| crystal | system | theory | remark | free-surface minus interface segregation energy per solute atom (Rice-Wang, negative = embrittling), with the most stable site on either fracture surface [eV] | change in work of separation per unit area (solute at its most stable site on either fracture surface) [J m-2] |
|---|---|---|---|---|---|
| bismuth at the Σ5 (310)[001] symmetric tilt grain boundary in fcc copper | one solute atom per 0.81 nm² | r2SCAN | only its sign was checked against measurements | -1.71 | -0.34 |